Compound & Space group & System & Method & Energy of formation [eV/atom] \\
\hline
LaMoN$_3$ & Ama2, #40 & - & r²SCAN & -1.01 \\
Ag$_4$CdFe$_2$TiO$_8$ & C2/m, #12 & - & r²SCAN & -1.34 \\
Y2Sc3Ni3 & P21/c & - & r²SCAN & -0.30 \\
GeSi$_2$N$_4$ & R$\bar{3}$m, #166 & - & r²SCAN & -0.79 \\
MoCrRh6 & P-6m2 & - & r²SCAN & -0.20 \\
Ga$_3$Al$_5$O$_{12}$ & P$\bar{1}$, #2 & treated as non-magnetic & r²SCANh & -2.86 \\
NbP & P-6m2 & no spin & r²SCAN+rVV10 & -1.11 \\
Mg$_4$TaN$_4$ & C2, #5 & - & r²SCAN & -1.09 \\